DFT results

According to HSE12, an Y2Ni2Sn(010) slab [Immm] (5.6 Å film) has a work function Φ of 3.54 eV.